Relaxed structures from a DFT study of these cases:
- cleavage on the (0001) plane of WSe2 (P63/mmc); 2H polytype
- the (0001) surface of WSe2 (P63/mmc); 2H polytype, cut between atomic planes 3.25 Å apart, with Se outermost on both sides

They can include metastable forms, forms that only their symmetry keeps from distorting, and reference structures, such as a clean host or a free molecule. Many lattices were held, and may come from another functional. Learned potentials proposed many of the starting structures, and made any amorphous part.

The crystal (WSe2), relaxed in rev-vdW-DF2 with the lattice free:
{"group": "P6_3/mmc", "cell": {"a": 3.304, "c": 13.23}, "sites": [["Se", "4f", "1/3", "2/3", 0.6231], ["W", "2c", "1/3", "2/3", 0.25]]}
